RPBE on r2SCAN geometries run on Sb2Te3, recoiling Sb atom, tetradymite structure, bonded to 6 Te, 140-atom cell at 0 K, at r2SCAN+rVV10's lattice, kicked along [-1 0.13 0.87 0.07], 18° from pointing at a bonded neighbour, on a line that passes 0.9 Å from the Te atom 2.8 Å ahead, one trajectory after a recoil of 32.6 eV (remark: not checked against measurements) finished: maximum potential energy along the trajectory relative to the perfect crystal = 18.63 eV
RPBE on r2SCAN geometries run on WSe2 (tungsten(IV) selenide), Se primary knock-on atom (PKA), 2H stacking, CN = 3 (W), 150-atom cell, 0 K, cell parameters from r2SCAN+rVV10, launched in the [-0.18 -0.82 1 0.12] direction, 50° off the nearest bond, miss distance 0.8 Å from the W atom 4.1 Å in front, one MD trajectory, 51.4 eV PKA (remark: not checked against measurements) finished: maximum potential energy along the trajectory relative to the perfect crystal = 38.10 eV
r2SCAN molecular dynamics run on AlSb (aluminium antimonide) (F-43m), Al primary knock-on atom (PKA), 9.95 eV PKA bonded to 4 Sb, 144-atom supercell, 0 K, recoil along [0.27 -0.77 1], 48° from the direction to a bonded neighbor, impact parameter 1.1 Å relative to the Al atom 4.2 Å ahead, single trajectory finished: ΔE_pot at 35.76 fs (relative to the pristine crystal) = 3.79 eV, ΔE_pot at 53.7 fs (relative to the pristine crystal) = 5.80 eV, ΔE_pot at 81.05 fs (relative to the pristine crystal) = 6.66 eV, ΔE_pot at 123.69 fs (relative to the pristine crystal) = 7.23 eV, ΔE_pot at 181.85 fs (relative to the pristine crystal) = 7.82 eV, ΔE_pot at 274.38 fs (relative to the pristine crystal) = 7.34 eV
RPBE on r2SCAN geometries run on ordered In0.5Ga0.5As, Ga primary knock-on atom (PKA), CuAu ordered zinc-blende supercell of 144 atoms at 0 K, atom with 4 As bonds kicked with 8.29 eV along [-0.75 1 0.93], 65° off the nearest bond direction, passing within 2.0 Å of the In atom 3.6 Å ahead, single trajectory (remark: not checked against measurements) finished: maximum potential energy along the trajectory relative to the perfect crystal = 6.00 eV
r2SCAN molecular dynamics run on BN (F-43m), recoiling B atom, bonded to 4 N, 184-atom cell at 0 K, kicked along [-1 -0.72 0.65], 11° from pointing at a bonded neighbour, on a line that passes 0.3 Å from the N atom 1.5 Å ahead, one trajectory after a recoil of 35.7 eV finished: ΔE_pot at 2.23 fs (relative to the pristine crystal) = 8.83 eV, ΔE_pot at 3.15 fs (relative to the pristine crystal) = 18.65 eV, ΔE_pot at 4.73 fs (relative to the pristine crystal) = 15.32 eV, ΔE_pot at 6.76 fs (relative to the pristine crystal) = 10.02 eV, ΔE_pot at 10.13 fs (relative to the pristine crystal) = 17.93 eV, ΔE_pot at 15.3 fs (relative to the pristine crystal) = 26.73 eV
PBEsol on r2SCAN geometries run on WS2, recoiling W atom, 2H polytype, bonded to 6 S, 150-atom cell at 0 K, at r2SCAN+rVV10's lattice, kicked about 3° off [10-10], 65° from pointing at a bonded neighbour, on a line that passes 1.4 Å from the W atom 2.8 Å ahead, one trajectory after a recoil of 35.7 eV (remark: not checked against measurements) finished: maximum potential energy along the trajectory relative to the perfect crystal = 26.72 eV
PBEsol on r2SCAN geometries run on AlF3 (aluminium trifluoride), Al primary knock-on atom (PKA), α-AlF3 structure, struck atom bonded to 6 F, 176-atom cell, T = 0 K, recoil along [1 -0.81 -0.19 0.09] (four-index hexagonal axes), 38° off the nearest bond vector, passing 1.0 Å from the F atom 3.4 Å ahead, one 42.8 eV recoil run (remark: not checked against measurements) finished: maximum potential energy along the trajectory relative to the perfect crystal = 27.83 eV
r2SCAN meta-GGA run on ordered Si0.5Ge0.5 (F-43m), Si primary knock-on atom (PKA), PKA coordinated by 4 Ge, 144-atom supercell, 0 K, recoil direction [-1 0.15 0.55], 46° from the direction to a bonded neighbor, impact parameter 1.1 Å with the Ge atom 4.5 Å ahead, single trajectory, PKA energy 29.7 eV (remark: not checked against measurements) finished: maximum potential energy along the trajectory relative to the perfect crystal = 23.75 eV